With HSE06 ΔSCF on r2SCAN geometries, we obtain for N incorporated on the Se sublattice paired with Ta incorporated on the W sublattice in 2H-WSe2 (2H polytype, at the measured lattice, charge 0, atom: W with 1 N at 2.00 Å and 5 Se at 2.53 to 2.56 Å, 2.0 Å from the defect) (remark: such values missed their lab check, which had only other elements) a W 4f binding energy shift with respect to the pristine bulk of 0.04 eV. With r2SCAN ΔSCF, we obtain for a W atom (bonded to 1 O at 2.04 Å and 10 W at 2.71 to 3.18 Å; bonded to the added O; 4.4 Å into the electrode from the electrode's other outer plane) at interstitial O (3.5 Å into the electrode from the electrode's outer plane) in a stack of W(110)/m-HfO2(010)/W(110) (+5.6 O/nm²) (remark: atoms' shifts narrowly missed their lab check; one small model of the interface) a W 4f core-level shift relative to the same atom in the defect-free structure of 0.19 eV. With PBEsol ΔSCF on r2SCAN geometries, we obtain for a W atom (bonded to 1 H at 1.87 Å, 2 O at 2.03 to 2.08 Å and 6 W at 2.72 to 3.27 Å; bonded to the added H; in the electrode's outer plane that the polarization points away from) at interstitial H (0.9 Å outside the electrode's outer plane that the polarization points away from) in a stack of metal–insulator–metal stack of o-Hf0.5Zr0.5O2 and two W(001) contacts, enriched in oxygen by 6.0 atoms per nm² (remark: atoms' shifts narrowly missed their lab check; one small model of the interface; the stack has a lower, rebuilt form) a W 4f core-level shift relative to the same atom in the defect-free structure of 0.15 eV, a W 4f ΔBE, initial-state part (with defect minus without, same atom) of 0.13 eV and a contribution of final-state screening to the tungsten 4f XPS shift compared with the same atom without the defect of 0.02 eV.